Simulation summary

According to HSE06, La2Au4Ga3Sb (P-4m2) has a density of states within about 0.4 eV of the Fermi level of 0.398 states/eV per atom. At the PBEsol level, Ir3Sn4 (R-3m) shows an elastic constant C33 of 245.3 GPa, an elastic constant C44 of 83.88 GPa, a Poisson's ratio (Hill average) of 0.337, a longitudinal speed of sound in a polycrystal of 4.257 km/s, a transverse speed of sound in a polycrystal of 2.110 km/s and an elastic Debye temperature of 259.2 K. According to PBEsol, a neutral O interstitial in Al2Ti2GeO9 (C2/m) (56-atom cell, from the pure elements) (remark: doubtful: the cell isn't fully relaxed) has a defect formation energy of 1.27 eV. According to PBEsol+DMFT, Sb substituting for As in BaLaNi2As2 (P-3m1) (1 in 8) has a largest lasting moment of a d shell in the paramagnet of 0.113 μB and a largest instantaneous moment of a d shell of 0.973 μB.